Calculated properties

ordered Mg₀.₅Hg₀.₅O [R-3m] / the relaxation of a second structure type (r²SCAN) / DFT Eg(chalcopyrite) − Eg(original phase): -1.92 eV / relative volume change on going to the chalcopyrite phase: 8.1 %
LiAgF2 [R-3m] / the relaxation of a second structure type (r²SCAN) / DFT Eg(chalcopyrite) − Eg(original phase): -0.39 eV / relative volume change on going to the chalcopyrite phase: 4.6 %
KScO₂ [R-3m] / the relaxation of a second structure type (r²SCAN) / DFT Eg(chalcopyrite) − Eg(original phase): 0.20 eV / relative volume change on going to the chalcopyrite phase: 29.5 %